First-principles data

At the DFT (PBE) level, monoclinic SrV2Hg2 (space group C2/m, no. 12) shows a net moment of 0.04 μB/atom. At the DFT (PBE) level, monoclinic TiWSn6 (space group C2/m, no. 12) shows a net moment of 0.06 μB/atom. At the r²SCAN+rVV10 level, orthorhombic CoFe (space group Cmmm, no. 65) shows a net moment of 2.30 μB/atom. As measured, CoFe (Pm-3m) has a saturation moment per atom of 2.4 μB (nearly complete atomic order). According to PBE+U, rhombohedral K2LiV3F12 (space group R-3m, no. 166) has a net moment of 0.33 μB/atom. At the DFT (PBE) level, MnCrGa2 (space group Fm-3m) (+2.25% shear strain between [110] and [001]) shows a net moment of 1.08 μB/atom. According to PBE+U, orthorhombic CrMnO4 (space group Cmcm, no. 63) has a net moment of 0.83 μB/atom. Measurements on Mn0.5Cr0.5O2 (alloy, orthorhombically distorted rutile, CaCl2 type, Pnnm) find a saturation moment per atom of 0.107 μB. At the RPBE level, AlRhCo2 (space group R-3m) shows a net moment of 0.68 μB/atom. At the DFT (PBE) level, orthorhombic VSe (vanadium(II) selenide) (space group Cmcm, no. 63) (at 2 gigapascals) shows a net moment of 0.00 μB/atom. At the DFT (PBEsol) level, tetragonal Fe5Co4Pd (space group P4/m, no. 83) shows a net moment of 2.11 μB/atom. According to DFT (PBE), rhombohedral TiBiSc2O6 (space group R3, no. 146) has a net moment of 0.08 μB/atom. According to DFT (PBEsol), trigonal Fe8PtNi3 (space group P-3m1, no. 164) (uniaxial strain ∥ [0001]: +0.75%) has a net moment of 1.91 μB/atom. According to DFT (r2SCAN), orthorhombic NbMnSi2 (space group Pmn21, no. 31) has a net moment of 0.45 μB/atom.